Simulation summary

[DFT-PBEsol] Rb2PdCl3I (Amm2, No. 38) (remark: without LO-TO splitting): top zone-centre optical mode = 327 cm^-1